optB88-vdW//r2SCAN+rVV10 gives the reaction O-H* + SiMe3(NMe2) → O-SiMe3* + HNMe2 (SiMe3(NMe2) = (dimethylamino)trimethylsilane) on OH-terminated amorphous Ta2O5 (4.7 OH nm⁻²) (simulation cell cross-section 1.27 nm²) (remark: r2SCAN+rVV10 missed its lab check on barriers; a lower path may exist; one patch of a glass that a learned potential made; the slab has a lower form) an activation barrier from the adsorbed state of 0.52 eV and a ΔE‡ relative to the separated reactants of -0.88 eV.
DFT-r2SCAN predicts that the 9 O atoms (those within 4 Å of the defect) at an O vacancy (charge 0; the missing O was bonded to 3 Ga; nearest metals Ga at 1.4 Å, Ga at 1.7 Å, Ga at 1.9 Å, Zn at 3.5 Å and Zn at 3.5 Å) in a-InGaZnO (In:Ga:Zn = 1:3:2) (remark: not checked against measurements; a learned potential made the glass) has a mean O 1s binding energy shift in the initial-state approximation, relative to the same atoms without the defect of -0.12 eV.
rev-vdW-DF2 with HSE06 band edges predicts that interstitial ruthenium in wurtzite cadmium(II) sulfide (P63mc) (chemical potentials referenced to the elemental phases) (remark: a lower state may be missing; not checked against measurements) has a formation energy (E_F = E_g/2) of 3.16 eV and a defect charge state q (E_F at midgap) of 2 e.
optB88-vdW on rev-vdW-DF2 geometries gives an ordered monolayer of the phosphonic acid C12H27O3P (R-PO(OH)2 → RPO3H* + ½ H2, R = dodecyl) on bare Cu(111) substrate (coverage 4.55 molecules nm⁻², 1 per surface cell) (remark: not checked against measurements; noisy by about 0.05 eV) a work function of the surface without the monolayer of 5.06 eV.
r2SCAN+rVV10 predicts that a freestanding (101)-oriented tetragonal Hf0.5Zr0.5O2 (P42/nmc) thin film with a thickness of 5 cation layers (indexed with a = 3.6 Å, b = 3.6 Å, c = 5.2 Å, alternating Hf/Zr layers, coverage of 4 H2O per 45 Å² surface cell on each side) (remark: not checked against measurements; it may have no barrier to the lower form; sensitive to the arrangement of H; only metastable) has a mean d(cation–OH) for OH bonded to 3 cations on the face with lower E_vac of 2.35 Å, a mean net charge per OH from Bader analysis (bound to 3 cations, lower-vacuum-level face) of -0.71 e, a ⟨d(H2O–cation)⟩ for H2O bound to 1 cation (lower-vacuum-level surface) of 2.44 Å and an average Bader charge of H2O bonded to 1 cation on the surface with the lower vacuum level of -0.02 e.
DFT-HSE06 predicts that ruthenium replacing hafnium in monoclinic hafnium dioxide (P21/c) (spin state with total moment 1 μB for defect charge -1 and 0 μB for defect charge -2) (remark: the host also self-traps holes; such values missed their lab check) has an emission linewidth at 0 K for hole capture by the -2 charge state of 0.51 eV.
PBEsol (partly with r2SCAN force constants) + T-matrix and Boltzmann transport predicts that antimony replacing germanium in zincblende GeSi (ordered structure, +1 charge state, electron-phonon scattering neglected) (remark: the same calculation in r2SCAN missed its lab check on dopants that give free carriers; the real, disordered material conducts heat much less well) has a defect concentration at which κ_latt(300 K) is 10% below its defect-free value of 1.3e+19 cm^-3 and a defect concentration at which κ_latt(300 K) is 50% below its defect-free value of 2.1e+20 cm^-3.
scalar-relativistic ωB97M-V gives an isolated pair of neutral Mg and Cd atoms (lowest electronic state found, relative to the separate atoms) (remark: not checked against measurements) an energy relative to the separated atoms at R = 1.1 Å of 67.00 eV, an energy relative to the separated atoms at R = 1.2 Å of 44.11 eV, an energy relative to the separated atoms at R = 1.3 Å of 29.87 eV, an energy relative to the separated atoms at R = 1.4 Å of 20.82 eV, an energy relative to the separated atoms at R = 1.5 Å of 14.89 eV and an energy relative to the separated atoms at R = 1.6 Å of 10.79 eV.
r2SCAN+rVV10 gives the reaction Ge2H6(g) → GeH3* + GeH3* (dissociative adsorption; the two halves go to facing atoms of two dimer rows) at whichever two nearby dimer atoms give the lowest path (bare Si and bare Si) on clean Si(001)-2×1, calculated in a cell of four dimers (1.18 nm² cell) (remark: this method missed its lab check on barriers; a spin crossing wasn't calculated; a state with two lone dangling bonds may have a lower, spin-polarized form; its electronic state is in doubt) an E_a,rev of 2.17 eV.
B3LYP-D4/C-PCM with no outer waters gives the aqueous [Si(C2H3O2)(OH)4]⁻ ion (trigonal bipyramidal, singlet, ligand bound by 1 carboxyl O; ligand, in any protonation state: acetate) a maximum harmonic frequency ω_max of 3828 cm⁻¹.
r2SCAN+rVV10 predicts that C2H2 on an amorphous Al2O3 film surface with [OH] = 7.2 nm⁻² (molecular adsorption, coverage 0.90 nm⁻²) (remark: not checked against measurements; one small patch, and a learned potential made the glass; the surface is metastable, as it has a lower form; at best metastable, as a reacted form is lower in r2SCAN+rVV10) has an adsorption energy, negative when adsorption is favourable of -0.47 eV.
DD-PBE0 predicts that N occupying the oxygen site in amorphous 2:2:1 In-Ga-Zn oxide (O site with Ga–O = 1.84 Å, Zn–O = 2.02 Å and In–O = 2.09 Å before defect formation) (remark: a learned potential made the glass; not checked against measurements, and a related check on crystals missed; a single hole may be bound too weakly; one site in one model) has an effective correlation energy U of 0.66 eV.
r2SCAN+rVV10 gives an F atom (bonded to Si of the surface) of reacted F2 (split into F (on Si) and FHO (with OH from the slab, with no bond to the surface)) on amorphous SiO2 with a surface OH density of 4.1 nm⁻² (0.69 nm⁻² coverage) (remark: one small patch, and a learned potential made the glass; the surface is metastable, as it has a lower form; other products may be lower) an interatomic distance of the F-Si bond (adsorbate to substrate) of 1.57 Å and a height relative to the topmost heavy atom of the surface before adsorption of -0.4 Å.
harmonic transition-state theory on optB88-vdW//rev-vdW-DF2 gives CH3CH2C* dissociation to CH3CHC* + H* at the (211) surface of rhodium (remark: the same calculation in rev-vdW-DF2 missed its lab check on barriers) a log10(k_f/s⁻¹) at 200 °C of 6.8, a log10(k_f/s⁻¹) at 300 °C of 7.9, a log10(k_f/s⁻¹) at 400 °C of 8.6 and a log10(k_rev/s⁻¹) at 300 °C, per site at unit coverages of 6.5.
harmonic transition-state theory on r2SCAN+rVV10//rev-vdW-DF2 predicts that SiH2* dissociation into SiH* + H* on ScSi(010) (Sc/Si termination, c < a < b setting) (remark: the same calculation in rev-vdW-DF2 missed its lab check on barriers; the program warned about an electronic state; the barrier may be too low, as DFT didn't follow the whole path) has a log10(k_f/s⁻¹) at 200 °C of 11.0, a log10(k_f/s⁻¹) at 300 °C of 11.4, a log10(k_f/s⁻¹) at 400 °C of 11.7 and a log10(k_rev/s⁻¹) at 300 °C, per site at unit coverages of 6.7.
HSE06+rVV10 on r2SCAN+rVV10 geometries predicts that one Bi atom on free-standing monolayer 1T-HfSe2 with two Se vacancies, one in each face and as close as they can be (remark: not checked against measurements; may not be converged; the empty opening is metastable; leaving the opening costs more) has a cross-layer diffusion barrier starting at the landing site of 1.75 eV.
r2SCAN+rVV10 predicts that a freestanding (112)-oriented tetragonal ZrO2 (P42/nmc) thin film with a thickness of 6 cation layers (3.6 x 3.6 x 5.2 Å reference cell for hkl, uncovered surfaces, symmetry kept fixed) (remark: this method missed its lab check; keeps its phase only while its symmetry is held) has a deviation of the cation interplanar spacing d_1,2 from its bulk value (planes indexed from the surface, averaged over the two film surfaces) of -24.0 %, a deviation of the cation interplanar spacing d_2,3 from its bulk value (planes indexed from the surface, averaged over the two film surfaces) of 15.2 % and a deviation of the cation interplanar spacing d_3,4 from its bulk value (planes indexed from the surface, averaged over the two film surfaces) of -12.1 %.
r2SCAN+rVV10 predicts that an orthorhombic (Pca2_1) Hf0.5Zr0.5O2(001) ferroelectric capacitor with Mo(110) electrodes at zero bias (8 cation planes thick, ordered alloy, bcc Mo strained to fit the film, abrupt single-domain model, polarization counted from cubic fluorite, polarized from bottom to top, with one O vacancy between cation planes 7 and 8 from the bottom, on a site that is fourfold in the bulk, one per 79 Å², neutral cell, planes counted from the interface that the polarization points away from) (remark: not checked against measurements) has an out-of-plane polar displacement of cations relative to anions in cation layer 2 of 0.27 Å, an out-of-plane polar displacement of cations relative to anions in cation layer 3 of 0.29 Å, an out-of-plane polar displacement of cations relative to anions in cation layer 4 of 0.29 Å, an out-of-plane polar displacement of cations relative to anions in cation layer 5 of 0.29 Å, an out-of-plane polar displacement of cations relative to anions in cation layer 6 of 0.29 Å and an out-of-plane polar displacement of cations relative to anions in cation layer 7 of 0.28 Å.
rev-vdW-DF2//r2SCAN+rVV10 gives the reaction SiMe3(NMe2) → SiMe3* + NMe2* (dissociative adsorption) on adsorbate-free Au(111) (periodic surface cell, 1.16 nm²) (remark: r2SCAN+rVV10 missed its lab check on barriers) an activation energy from the adsorbed state of 1.88 eV, a ΔE_TS with reactants at infinite separation as reference of 1.13 eV and an energetic span of the reaction path (largest rise from any state to a later one) of 1.88 eV.
DFT (LDA) gives anatase TiO2 co-doped with 1 In and 1 V on Ti sites per 8 formula units (lowest arrangement found, stress-free, space group Cmm2, the ideal anatase cell's axes a ≤ b) (remark: not checked against measurements) a lattice constant a of 3.674 Å, a length of lattice vector b of 3.766 Å, a cell parameter along the c axis of 9.996 Å and a cell volume per formula unit of 34.57 Å3.
DFT-r2SCAN gives an O atom (bonded to 1 Ga and 3 Zn; 2.75 Å from the defect) at an O vacancy holding one H (charge +1; as H on metal; the missing O was bonded to 1 In, 1 Ga and 1 Zn; nearest metals Ga at 1.8 Å, Zn at 2.0 Å, In at 2.5 Å, Zn at 3.3 Å and In at 3.8 Å) in amorphous In-Ga-Zn oxide (In:Ga:Zn = 5:1:6) (remark: such values missed their lab check; a learned potential made the glass) a ¹⁷O C_Q of -3.38 MHz and a η (EFG) of 0.42.
rev-vdW-DF2 predicts that the reaction SiClF* → SiF* + Cl* on Si-terminated C49-TiSi2(021) (axes a < c < b) (remark: this method missed its lab check) has an E_TS − E_IS, with the adsorbed reactant as initial state of 0.50 eV.
DFT-r2SCAN predicts that oxygen vacancy (V_O) close to the interface between amorphous HfO2 and amorphous In3GaZn2O8 (distance to interface 1 = 6.4 Å, in a-In3GaZn2O8, nearest neighbors 1 × Ga, 2 × In, 1 × Zn) (remark: one site in one model; one charge is only metastable; not converged with the cell's size; a lower structure may be missing; the same calculation in HSE06 missed its lab check) has an E_t − E_v (+2/+1), a-In3GaZn2O8 of 2.63 eV.
r2SCAN+rVV10 gives tetrakis(dimethylamido)hafnium adsorbed on β-Si3N4(0001) with 6.0 OH/nm² and 6.0 NH/nm² (simulation cell cross-section 1.50 nm²) (remark: the slab has a lower form) a shortest nitrogen–hydrogen distance, from the molecule to the surface of 1.76 Å and a Bader charge of the adsorbate of 0.15 e.